Simulation summary

| crystal | space group | system | functional | remark | result |
|---|---|---|---|---|---|
| initially bare hexagonal La2O3(0001) after adsorption of 7.5 HCl per nm² | - | in-plane supercell area: 1.20 nm2 | r2SCAN+rVV10 | a rebuilt layer, which a real surface needn't reach; from a provisional projection | initial-state average ICOHP of the back bonds to O left unbroken, for surface La that gains 1 added Cl neighbors -3.56 eV; mean ICOHP of the intact La–O back bonds after modification, for surface La bonded to 1 added Cl -3.44 eV |
| OH-functionalized Si(111) surface with one group bonded to each top-layer Si | - | band of the O-H stretch of OH bonded to Si (5 modes per cell) at the reacting site before the step O-H* + MoO2Cl2 → O-MoO2Cl* + HCl, slab model with a cell area of 1.2 nm² | rev-vdW-DF2 | an idealized termination | intensity-weighted harmonic frequency ΣI_iω_i/ΣI_i 3633 cm-1 |
| SiO2 over Si3N4 | - | interstitial O (charge -2; 3.2 Å into the amorphous Si3N4 from the interface; nearest its centre are O at 0.0 Å, Si at 1.6 Å and Si at 1.7 Å) in a stack | PBEsol on HSE06 geometries | atoms' shifts narrowly missed their lab check; one small model of the interface; not converged with the cell's size | defect-induced N 1s core-level binding-energy shift without final-state effects, for an individual atom 3.0 Å from the defect centre -0.74 eV; defect-induced N 1s core-level binding-energy shift without final-state effects, for an individual atom 3.1 Å from the defect centre -0.88 eV; defect-induced Si 2p core-level binding-energy shift without final-state effects, for an individual atom 3.1 Å from the defect centre -0.63 eV; defect-induced Si 2p core-level binding-energy shift without final-state effects, for an individual atom 3.5 Å from the defect centre -2.13 eV |
| the reaction acac* → CH3C(CH)O* + CH3CO* on Co/Si-terminated CoSi2(110) | - | acac: acetylacetonate | harmonic transition-state theory on rev-vdW-DF2 | this method missed its lab check on barriers | log10 kf(200 °C) in s⁻¹ 7.5; log10 kf(300 °C) in s⁻¹ 8.6; log10 kf(400 °C) in s⁻¹ 9.4; log10 kb (s⁻¹ per site, unit coverages) at 300 °C 6.7 |
| precursor complex in the gas-phase ligand metathesis of GaF3 with SiCl(CH3)3 giving GaClF2 and SiF(CH3)3 | - | S = 0 | PW6B95-D3(BJ)//ωB97X-D3(BJ) | not checked against measurements | ΔH(298 K) relative to separated reactants -80.7 kJ/mol |
| beta-Si3N4 (0001) surface bearing 6.0 NH2 and 6.0 NH per nm² | - | etch step (*N)2(*NH)Si(NH2) + HI(g) → (*N)2(*NH)SiI + NH3(g) (HI replacing NH2), in-plane supercell area: 1.50 nm2 | ωB97M-V//r2SCAN+rVV10 with a CCSD(T) cluster correction | not checked against measurements; a proton is already shared or passed in the adsorbed state | reactant adsorption energy before reaction (negative means binding) -1.07 eV |
| (111) face of bare nickel | - | ordered monolayer of the sulfonic acid C4H10O3S (R-SO3H → RSO3* + ½ H2, R = butyl), 1-molecule cell, 3.85 molecules/nm² | rev-vdW-DF2 | this kind of calculation missed its lab check; such tilts were far too large | chain tilt angle from the surface normal 44 degrees |
| beta-Ga2O3 | C2/m | oxygen–titanium defect pair (O_i–Ti_Ga), charge 0, spin 1/2, on the Ga site with 6 O at a mean 2.00 Å, about C1 symmetry, nucleus: O with 3 Ga at 1.81 to 1.96 Å, 4.35 Å from the atom with the most spin | PBEsol on HSE06 geometries | this charge is never the stable one | a_iso(¹⁷O) -19.1 MHz; anisotropic part b of the ¹⁷O hyperfine interaction (A∥ = a_iso + 2b) -7.01 MHz; nuclear quadrupole coupling constant of ¹⁷O 6.20 MHz; site spin magnetisation (Voronoi-cell integration) 0.042 electrons |
| cubic Ag | Fm-3m | (110)[001] shear loading, all other σij = 0 | r²SCAN | past the first instability in r2SCAN | smallest silver–silver separation at maximum stress between atoms that were neighbours at zero strain 2.76 Å; longest Ag–Ag bond length at peak stress (bonds as defined in the unstrained crystal) 3.25 Å |
| slab model of the orthorhombic Pca21 HfO2 (111) surface (free-standing, 5 cation layers) | - | c-axis polarization, 1 × (+O²⁻ at the positive face, −O²⁻ at the negative face) per 45 Å² | PBEsol on r2SCAN+rVV10 geometries | not checked against measurements; includes the effect of the field from its faces' net charge | surface charge-pair formation energy E_f with respect to the clean film (per pair, negative when favoured) 0.007 eV |
| Sn diffusion along the coincidence interface of Cu(111) with Ru(0001) | - | 13:12 surface unit cells, twist angle 16.1°, in-plane strain in Ru of -2.7% and -2.7% | r²SCAN | this method missed its lab check; an idealized interface | Ea along [-101], with any defect formation energy included 1.46 eV; Ea along [1-21], with any defect formation energy included 1.46 eV; activation energy difference relative to bulk diffusion, along the easiest direction -0.22 eV; Qgb,min − Q_bulk + E_seg -0.66 eV |
| 4H-SiC | - | phosphorus–magnesium defect pair (P_C–Mg_Si), 4H polytype, charge 0, spin 1/2, on the quasi-cubic site of C and the quasi-cubic site of Si, about Cs symmetry, nucleus: Si with 4 C at 1.87 to 1.91 Å, 1.88 Å from the atom with the most spin | HSE | - | site spin magnetisation (Voronoi-cell integration) 0.008 electrons; l = 0 projected spin population in the atom's PAW sphere -0.003 electrons; net p-electron spin within the atom's projector augmented-wave sphere -0.006 electrons; d-orbital spin population in the atom's PAW sphere 0.011 electrons |
| gaseous NHF | - | name: fluorohydridonitrogen | binary-encounter-Bethe (BEB) theory on G0W0 levels//ωB97X-D3(BJ) | not checked against measurements | total electron-impact ionization cross section Q_ion(200 eV) 2.99 Å²; total electron-impact ionization cross section Q_ion(500 eV) 1.93 Å²; total electron-impact ionization cross section Q_ion(1000 eV) 1.22 Å² |
| low-cristobalite SiO2(101) with 4.9 single silanol groups per square nanometre | - | reaction O-Mn(C5H5)* + HCOOH → O-Mn(O2CH)* + CpH (co-reactant's ligand exchange; following O-H* + MnCp2 → O-Mn(C5H5)* + CpH; the grafted Mn is bonded to one O and one OH of the surface), 1.63 nm² simulation cell | transition-state theory on r2SCAN+rVV10 | this method missed its lab check on barriers; the products lie above the transition state; the reference surface isn't in its lowest form; the reference surface relaxed to a lower form; the surface rearranged as it relaxed | log10 of the surface reaction rate constant in s⁻¹, starting from the adsorbed state, at 100 °C 8.9; log10 of the surface reaction rate constant in s⁻¹, starting from the adsorbed state, at 200 °C 9.8; log10 of the surface reaction rate constant in s⁻¹, starting from the adsorbed state, at 300 °C 10.4; log10 of the surface reaction rate constant in s⁻¹, starting from the adsorbed state, at 400 °C 10.8 |
| amorphous InGaZnO_x (In/Ga/Zn molar ratio 3/2/1) | - | Zn atom (bonded to 4 O at 1.89 to 2.05 Å), pristine structure from quench run 8 | r²SCAN | such values missed their lab check; a learned potential made the glass | zinc-67 quadrupolar coupling C_Q -23.0 MHz; η (EFG) 0.42 |
| Si dangling bond (backed by two O and one Si) with P in place of the Si near the interface of SiO2 on Si(111) | - | 1.4 Å into the a-SiO2 from interface 1 | HSE | one site in one model; one charge is only metastable; this method missed its lab check | trap energy ET − EV for the 0/-1 transition, referenced to the Si valence band 2.44 eV |